{"compound": "Si(100)-(2×1), with one OH and one H on each dimer, and every OH on the same side of the row", "system": "C atom (in C3H6O2; bonded to 2 O and C, and to Si of the surface) of reacted EtCOOH (inserted into a surface Si-Si bond), coverage 0.85 per nm²", "method": "r²SCAN ΔSCF on r²SCAN+rVV10 geometries", "remark": "not checked against measurements; other products may be lower", "core-level C 1s binding-energy shift (relative to C bonded to 2 O and C in gaseous EtCOOH) [eV]": -3.26, "initial-state part of the C 1s shift (relative to C bonded to 2 O and C in gaseous EtCOOH) [eV]": -0.25, "final-state (screening) part of the C 1s shift (relative to C bonded to 2 O and C in gaseous EtCOOH) [eV]": -3.01}
{"compound": "SiO2(101) (α-cristobalite, OSiMe3: 2.4 nm⁻², OH: 2.4 nm⁻²)", "system": "C atom (in C5H8O2; bonded to O and 2 C, and to C of the surface) of reacted acetylacetone (enol) (turned into C6H11O2 (with CH3 from the slab, on Si)), coverage 0.61 per nm²", "method": "HSE06 ΔSCF on r²SCAN+rVV10 geometries", "remark": "not checked against measurements; one of several forms of this termination; other products may be lower", "core-level C 1s binding-energy shift (relative to C bonded to O and 2 C in gaseous Hacac, 1.31, 1.38 and 1.49 Å from its heavy neighbours) [eV]": -1.42}
{"compound": "hydroxylated monoclinic HfO2(-111), with 2.3 terminal OH and 2.3 bridging OH per nm²", "system": "C atom (in C7H9Ru; bonded to H, 2 C and Ru; one of 4 alike) of the adsorbed product of the step O-H* + Ru(EtCp)(dmpd) → O-Ru(EtCp)* + Hdmpd (dmpd = 2,4-dimethylpentadienyl), coverage 0.76 per nm²", "method": "PBEsol ΔSCF on r²SCAN+rVV10 geometries", "remark": "not checked against measurements; the product may have lower forms", "core-level C 1s binding-energy shift (relative to C bonded to H, 2 C and Ru in gaseous Ru(EtCp)(dmpd), 1.42, 1.43 and 2.20 Å from its heavy neighbours) [eV]": 0.01}
{"compound": "bare Ru(0001) surface", "system": "C atom (in C2H5; bonded to 2 H and C, and to 2 Ru of the surface) of reacted EtI (split into C2H5 (on Ru) and I (on Ru)), coverage 0.99 per nm²", "method": "RPBE ΔSCF on r²SCAN+rVV10 geometries", "remark": "not checked against measurements; other products may be lower", "core-level C 1s binding-energy shift (relative to C bonded to 2 H, C and I in gaseous EtI, after adding the adsorbate-free surface's work function) [eV]": -2.62}
{"compound": "bare Ir(111)", "system": "C atom (in C6H18HfN3; bonded to 3 H and N; C-N 1.47 Å; one of 5 alike) of the adsorbed product of the step Hf(NMe2)4 → Hf(NMe2)3* + NMe2*, coverage 0.98 per nm²", "method": "r²SCAN ΔSCF on r²SCAN+rVV10 geometries", "remark": "not checked against measurements; the product may have lower forms", "core-level C 1s binding-energy shift (relative to C bonded to 3 H and N in gaseous Hf(NMe2)4, after adding the adsorbate-free surface's work function) [eV]": -0.13, "initial-state part of the C 1s shift (relative to C bonded to 3 H and N in gaseous Hf(NMe2)4, after adding the adsorbate-free surface's work function) [eV]": 2.21, "final-state (screening) part of the C 1s shift (relative to C bonded to 3 H and N in gaseous Hf(NMe2)4, after adding the adsorbate-free surface's work function) [eV]": -2.34}
{"compound": "am-Al2O3 with a surface OH concentration of 7.2 per nm²", "system": "C atom (in C12H31N4W; bonded to 3 H and N; 0.9 Å above the adsorbate-free surface's top heavy atom) of reacted W(NtBu)2(NMe2)2 (turned into C12H31N4W (with H from the slab, on O)), coverage 0.45 per nm²", "method": "r²SCAN ΔSCF on r²SCAN+rVV10 geometries", "remark": "not checked against measurements; one small patch, and a learned potential made the glass; the surface is metastable, as it has a lower form; other products may be lower", "core-level C 1s binding-energy shift (relative to C bonded to 3 H and N in gaseous W(NtBu)2(NMe2)2) [eV]": 0.67, "initial-state part of the C 1s shift (relative to C bonded to 3 H and N in gaseous W(NtBu)2(NMe2)2) [eV]": 1.29, "final-state (screening) part of the C 1s shift (relative to C bonded to 3 H and N in gaseous W(NtBu)2(NMe2)2) [eV]": -0.62}
{"compound": "bare Mo(110) surface", "system": "C atom (in C3H9Si; bonded to 3 H and Si, and to Mo of the surface; one of 2 alike) of the adsorbed product of the step SiHMe3 → SiMe3* + H*, coverage 0.89 per nm²", "method": "r²SCAN ΔSCF on r²SCAN+rVV10 geometries", "remark": "not checked against measurements; the product may have lower forms", "core-level C 1s binding-energy shift (relative to C bonded to 3 H and Si in gaseous SiHMe3, after adding the adsorbate-free surface's work function) [eV]": -1.37, "initial-state part of the C 1s shift (relative to C bonded to 3 H and Si in gaseous SiHMe3, after adding the adsorbate-free surface's work function) [eV]": 1.52, "final-state (screening) part of the C 1s shift (relative to C bonded to 3 H and Si in gaseous SiHMe3, after adding the adsorbate-free surface's work function) [eV]": -2.89}